Computed values

rev-vdW-DF2//r2SCAN+rVV10 predicts that the etch step (*Si)(*SiH)2Si(CH3) + HF(g) → (*Si)(*SiH)SiF(CH3) + *SiH2 (HF breaking the Si-Si chain bond) on Si(110) surface with each topmost Si atom bonded to one H atom (1.25 nm² cell) (remark: r2SCAN+rVV10 missed its lab check on barriers) has an activation barrier (from the adsorbed state) of 1.92 eV, a transition-state energy (relative to the separated reactants) of 1.75 eV and a reverse barrier of 1.47 eV.
rev-vdW-DF2//r2SCAN+rVV10 predicts that the etch step (*Ge)SiH2Cl + HCl(g) → *GeH + SiH2Cl2(g) (HCl breaking the last Si-Ge back bond) on Ge(111) surface with each topmost Ge atom bonded to one H atom (1.25 nm² cell) (remark: r2SCAN+rVV10 missed its lab check on barriers) has an activation barrier (from the adsorbed state) of 1.34 eV, a transition-state energy (relative to the separated reactants) of 1.12 eV and a reverse barrier (from the adsorbed products) of 1.76 eV.
HSE06-D3(BJ)//r2SCAN+rVV10 gives the reaction O-W(NtBu)2(NMe2)* + H2O + H2O → O-W(NtBu)2(OH)* + HNMe2 + H2O (co-reactant's ligand exchange; following O-H* + W(NtBu)2(NMe2)2 → O-W(NtBu)2(NMe2)* + HNMe2; the grafted W is bonded to one O of the surface) on α-cristobalite SiO2(101) surface with 4.9 single silanol groups/nm² (1.63 nm² cell) (remark: r2SCAN+rVV10 missed its lab check on barriers) an activation barrier (from the adsorbed state) of 0.40 eV, a transition-state energy (relative to the separated reactants) of -0.13 eV, a reverse barrier (from the adsorbed products) of 1.10 eV and an overall barrier (largest rise from any state to a later one, desorption included) of 1.40 eV.
r2SCAN+rVV10 predicts that the etch step (*N)2(*NH)SiF + HF(g) → (*N)2SiF2···*NH2 (HF adding across the Si-N back bond (to *NH), with a neighbouring group of the surface as the proton's relay) on β-Si3N4(0001) with 6.0 OH and 6.0 NH per nm² (1.50 nm² cell) (remark: this method missed its lab check on barriers; the surface is metastable, as it has a lower form) has an activation barrier (from the adsorbed state) of 1.26 eV.